Computed values

With MACE-MPA-0 (machine-learned potential), we obtain for hexagonal TiGaB (P$\bar{6}$m2, no. 187) (ε$_{biax}$ = -1% in the (0001) plane) a volume of 12.2 Å³/atom.